We ran r²SCAN shifted to the HSE06 gap on NaVTcS3 (P-1) and found that its calculated absorption onset energy minus bandgap is 0.04 eV, its absorption threshold for vertical transitions at α = 10 μm⁻¹ is 1.02 eV, its α_dir(589 nm) is 31 per μm and its theoretical maximum power conversion efficiency of a 0.5 μm thick solar cell from direct absorption is 29.1 %.
We ran r2SCAN on V2Ni8B (Immm) and found that its E_form is -0.18 eV atom⁻¹.